DFT results

crystal	symmetry	system	method	remark	average outward displacement of the defect's nearest neighbors [Å]	greatest distance moved by any host atom [Å]
Ga2Al3BN6	R3	neutral B vacancy, 48-atom cell	HSE06	-	0.348	0.390
AuCu2AlS4 (gold copper aluminum sulfide)	I-42m	neutral sulfur antisite on the gold site, 32 atoms/cell	r2SCAN	-	0.076	0.253
H2MnAsO5	C2/c	neutral oxygen vacancy (next to 1 As and 1 Mn), 36 atoms/cell	HSE06	not the ground state	-0.078	0.215
Sr2Pt4AlGe3	P-4m2	neutral Ge vacancy (5-fold site), 30-atom cell	r2SCAN	-	0.043	0.493
La-Au-Ga compound LaAuGa5	P4/mmm	neutral lanthanum antisite on the gallium site (12-fold site), 28 atoms/cell	r2SCAN	-	0.163	0.939
Sr2OsH6 (strontium osmium hydride)	Fm-3m	neutral osmium vacancy, 72 atoms/cell	r2SCAN	-	0.333	0.333
Mg-Sc-Au-Zn compound MgScAu4Zn2	R-3m	neutral gold antisite on the magnesium site, 32 atoms/cell	r2SCAN	-	0.051	0.052
Sr3ScIn12	P4/mmm	neutral In-on-Sr antisite (site 1 of 2), 32-atom cell	r2SCAN	-	-0.060	0.126
Sc2Se3 (scandium selenide)	C2/c	neutral scandium vacancy (site 1 of 2), 30 atoms/cell	r2SCAN	-	0.029	0.115
fcc Ir	Fm-3m	neutral single vacancy, 27 atoms/cell	r2SCAN	-	-0.031	0.031
Na2PbGeSe4	Cm	neutral sodium vacancy, 32 atoms/cell	r2SCAN	-	-0.111	0.922
ScIn6GaN8 (scandium indium gallium nitride)	C2/m	neutral nitrogen vacancy (site 4 of 4), 32 atoms/cell	r2SCAN	-	0.006	0.046
Bi5SbTe9	P3m1	neutral tellurium vacancy (site 5 of 9), 45 atoms/cell	r2SCAN+D3(BJ)	-	-0.134	0.386
TiSn3S6Se2	C2	neutral sulfur antisite on the tin site (next to 4 S and 2 Se), 24 atoms/cell	r2SCAN	-	-0.004	0.261
Ta2Ti3C5 (tantalum titanium carbide)	R-3m	neutral carbon vacancy (next to 6 Ti), 40 atoms/cell	r2SCAN	-	0.091	0.097
In3Ga5TeSe7	P3m1	neutral indium vacancy (site 3 of 3), 48 atoms/cell	r2SCAN+D3(BJ)	-	-0.412	1.752
HfZrGe2 (hafnium zirconium germanide)	R-3m	neutral hafnium antisite on the zirconium site, 28 atoms/cell	r2SCAN	-	-0.014	0.015
6H-BaFeO3	P6_3/mmc	neutral barium vacancy (site 1 of 2), 30 atoms/cell	r2SCAN	-	0.016	0.197
SrCu4As2 (strontium copper arsenide)	P4_2/mnm	neutral strontium vacancy, 28 atoms/cell	r2SCAN	-	-0.045	0.138
CaSc2Cu9	C2/m	neutral Sc-on-Cu antisite (site 3 of 3), 36-atom cell	r2SCAN	-	0.083	0.190
SnGeSe2	P3m1	neutral Se vacancy (site 3 of 6), 36-atom cell	r2SCAN	-	-0.103	0.663
Cd2Zn2S3Te	Pm	neutral sulfur vacancy (site 1 of 3), 32 atoms/cell	r2SCAN	-	0.016	0.740
Cd3Hg2Zn3S8 (cadmium mercury zinc sulfide)	P3m1	neutral sulfur vacancy (site 6 of 8), 48 atoms/cell	PBEsol	-	0.030	0.730
Cd4SeTe3	Pc	neutral cadmium antisite on the tellurium site (site 3 of 3), 32 atoms/cell	PBEsol	-	-0.049	0.807